| compound | space group | case | functional | remark | result |
|---|---|---|---|---|---|
| Co4NiAg3 | Cmmm | - | HSE | doubtful: it includes the strain energy of another functional's geometry | alloy formation enthalpy from the Cmmm parent compounds Ni5Ag3 and Co5Ag3 18.35 meV per atom |
| Cu2ZnI4 | P-42m | Ga-on-Zn substitution, on 1 of 4 sublattice sites | GGA-PBEsol | - | M_tot per cell 0.926 μ_B; maximum atom-resolved spin moment 0.211 μ_B |
| NaLi2CrO4 | I-42m | Mg-on-Na substitution, on 1 of 4 sublattice sites | HSE | - | computed widest band gap in the vicinity of the Fermi level 1.287 eV; computed ε(lowest unoccupied) − ε(highest occupied) 0.088 eV; M_tot per cell 5 μ_B; maximum atom-resolved spin moment 1.504 μ_B |
| UO2F2 | R-3m | sheet, 1-layer | HISS | - | electron affinity χ 4.78 eV |
| Sc2VAsO8 | I-4m2 | - | GGA-PBEsol | - | absorption edge at α = 10 μm⁻¹ 3.703 eV; reflectance at 589 nm 15.21 %; refractive index at a wavelength of 589 nm 2.278; k (589 nm) 0.000; refractive index at a wavelength of 193 nm 2.384 |
| Mo2NiAl9 | P1 | neutral Al-on-Mo antisite defect (next to 9 Al and 3 Ni), calculated in a cell of 36 atoms | r²SCAN | - | average outward displacement of the defect's nearest neighbors -0.038 Å; largest host-atom relaxation distance 0.320 Å |
| CaPd3Au2(0001) slab | R-3m | film thickness 14.0 Å | PET-OMat-S (machine-learned potential) | - | surface formation energy 0.92 J/m^2 |
| InGa5Se2S4 | Cm | Te substituting for Se (site 2 of 2), 1 in 6 | r²SCAN+D3(BJ) | - | substitutional energy 0.72 eV |
| Hf3Ta4C7 | R-3m | - | r²SCAN | - | near-Fermi-level density of states (DOS, window half-width ≈ 0.4 eV) 0.232 states/eV per atom |
| TiTaAlN | P-6m2 | - | GGA-PBEsol | - | heat of formation -1.05 eV/atom |
| Ti8C4O3 | C2/m | Si substituting for C (site 3 of 3), 1 in 8 | r²SCAN+SOC | - | near-Fermi-level density of states (DOS, window half-width ≈ 0.4 eV) 0.433 states/eV per atom |
| Ge5Si3C2 | Imm2 | - | r²SCAN+SOC | doubtful: it includes the strain energy of another functional's geometry | heat of formation 0.38 eV/atom |
| InGa2Sb3(110) slab | C2221 | film thickness 12.0 Å | MACE-MPA-0 (machine-learned potential) | - | surface formation energy 0.26 J/m^2 |
| Sr2Zn3Ga4Si | P-4m2 | - | optB88-vdW | - | near-Fermi-level density of states (DOS, window half-width ≈ 0.4 eV) 0.322 states/eV per atom |
| NiCu2(10-11) slab | P-3m1 | film thickness 10.2 Å | MACE-MPA-0 (machine-learned potential) | - | surface formation energy 1.55 J/m^2 |
| Ni2SnAs | Pmmn | - | HSE | doubtful: it includes the strain energy of another functional's geometry | heat of formation -0.35 eV/atom |
| LaFe2AsN | Cmcm | - | optPBE-vdW | - | computed E_gap 0.00 eV |
| Ca3MgCuSe5 | Imm2 | - | GGA-PBEsol | - | V/N 22.7 A^3/atom |
| Hf4CN3 | P4/mmm | (110) surface, 9.1 Å film | r²SCAN | - | computed E_gap 0.00 eV |
| ScCoGe | - | (10-10) film, about 11 Å thick (on the ordered crystal's own axes), with Ti for the outermost Sc | r²SCAN | doubtful | work function 4.04 eV |
| chalcopyrite ZnSnAs2 | I-42d | Au substituting for Zn, 1 in 8 | r²SCAN+rVV10 | - | substitutional energy 1.31 eV |
| α-MoB2 | P6/mmm | - | HSE | - | near-Fermi-level density of states (DOS, window half-width ≈ 0.4 eV) 0.394 states/eV per atom |
| Ta2Ge(100) slab | Pnma | film thickness 13.6 Å | DFT-LDA | doubtful: it includes the strain energy of another functional's geometry | surface formation energy 3.36 J/m^2 |
| delta-WN | - | La-on-W substitution, 12.5% La-doped | r²SCAN | - | near-Fermi-level density of states (DOS, window half-width ≈ 0.4 eV) 0.418 states/eV per atom |
| VTiCN | R3m | neutral C self-interstitial, calculated in a cell of 32 atoms | HSE | - | near-Fermi-level density of states (DOS, window half-width ≈ 0.4 eV) 0.304 states/eV per atom |
| La2Pd3AgGe4 | C222 | Ga-on-Ge substitution (site 1 of 3), on 1 of 12 sublattice sites | r²SCAN | - | substitutional energy -0.17 eV |
| HfZrTi2S8 | P-1 | - | r²SCAN+D3(BJ) | - | hole effective mass mh* harmonically averaged over directions 0.654 m0 |
| PbRu2TiO6 | R3 | Sn-on-Pb substitution, on 1 of 4 sublattice sites | HSE | doubtful: it includes the strain energy of another functional's geometry | substitutional energy -1.63 eV |
| Fe2Ir(100) slab | C2/m | film thickness 8.3 Å | HISS | - | near-Fermi-level density of states (DOS, window half-width ≈ 0.2 eV) 0.305 states/eV per atom; spin polarization ratio near the Fermi energy -30.24 %; maximum atom-resolved spin moment 3.380 μ_B |
| KAg2PSe4 | I-42m | (100) surface, 10.3 Å film | HISS | - | computed E_gap 2.38 eV |
| Hf4S4SeTe3 | P3m1 | Br-on-S substitution (site 2 of 4), on 1 of 12 sublattice sites | r²SCAN+D3(BJ) | - | unit cell dimension a 3.758 Å; c 25.32 Å; average distance from the impurity site to the 3 nearest atoms 2.869 Å; lattice volume change on a per-atom basis 0.751 % |
| MnGe2Cl6 | C2/m | neutral vacant Cl site (1-fold site), calculated in a cell of 27 atoms | rev-vdW-DF2 | - | average outward displacement of the defect's nearest neighbors 0.416 Å; largest host-atom relaxation distance 0.425 Å |